compound, symmetry, observed, method, result
shandite Ni3Sn2S2, -, "density = 6.97 g/cm³ (rhombohedral, calculated from X-ray cell)", r2SCAN meta-GGA, elastic shear modulus 40.0 GPa; modulus of elasticity 103 GPa; Poisson's ratio ν 0.29; ρ_calc 6.95 g/cm^3; bulk modulus B 80.5 GPa; universal anisotropy index A^U 0.37
Ag1 At6 Cs2 In1, "Fm-3m, #225", -, r2SCAN+rVV10, Cs 5p PDOS per atom integrated over occupied states 6.0; DOS-weighted average of E − EF over occupied Cs 5p states -8.05 eV; Ag 4d PDOS per atom integrated over occupied states 9.9; DOS-weighted average of E − EF over occupied Ag 4d states -3.62 eV; In 5s PDOS per atom integrated over occupied states 1.2; DOS-weighted average of E − EF over occupied In 5s states -5.35 eV
C7H10B2O5, "P-1, #2", -, r2SCAN+rVV10, O 2p PDOS per atom integrated over occupied states 4.8; O 2p-band center vs. VBM (occupied states) -4.27 eV
Cs2Pd3Po4, Fmmm, -, r2SCAN+rVV10, me* 0.53 m0